Calculated properties

compound	space group	system	method	result
hafnium(III) nitride	Fm-3m	vacancy-assisted bismuth migration, on the N sublattice, in a pair with one N vacancy	r²SCAN	Bader charge of Bi in the lowest-energy configuration -1.32 e; magnetic moment of Bi in the lowest-energy state 0 μ_B; relaxation volume Ω_rel of the lowest-energy state 25.4 Å^3; shortest Bi–Hf interatomic distance in the most stable configuration 2.58 angstrom; shortest Bi–N interatomic distance in the most stable configuration 3.15 angstrom
ZrSi2	Cmcm	Bi migration by the vacancy mechanism, on Si's site, paired with a vacancy of Si, axes c < a < b	r²SCAN	Bader charge of Bi in the lowest-energy configuration -0.38 e; magnetic moment of Bi in the lowest-energy state 0 μ_B; relaxation volume Ω_rel of the lowest-energy state 9.2 Å^3; shortest Bi–Si interatomic distance in the most stable configuration 2.79 angstrom; shortest Bi–Zr interatomic distance in the most stable configuration 2.85 angstrom
RuAl	Pm-3m, #221	Bi substituting for Al	r²SCAN	Bi Bader charge 0.35 e; local magnetic moment on Bi 0 μ_B; relaxation volume 10.1 Å^3; closest Bi-Ru contact 2.64 angstrom; closest Bi-Al contact 3.06 angstrom